Simulation summary

Compound & Space group & Functional & Modulus of rigidity (Hill average) [GPa] & E_VRH [GPa] & Elastic constant C11 [GPa] & Elastic constant C12 [GPa] & Elastic constant C13 [GPa] & Elastic constant C33 [GPa] \\
\hline
Ga2NP & P-4m2 & PBE & 63.75 & 158.2 & 197.7 & 36.82 & 71.87 & 157.2 \\